1. ThNi5 in P6/mmm: r2SCAN meta-GGA DOS within ~0.2 eV of E_F 0.774 states/eV per atom, spin polarization near E_F -51.39 %, largest atomic spin magnetic moment 0.404 Bohr magnetons
2. cubic ZrN (zirconium(III) nitride) in Fm-3m, with the lattice vectors of NbN: GGA-PBEsol DOS within ~0.2 eV of E_F 0.285 states/eV per atom
3. tetragonal Pt1 Ru1 Zn2 in P4/mmm, at 2 GPa: vdW-DF-cx DOS within ~0.2 eV of E_F 0.835 states/eV per atom
4. Ba3CaN2O in P4/mmm: GGA-PBE DOS within ~0.2 eV of E_F 0.689 states/eV per atom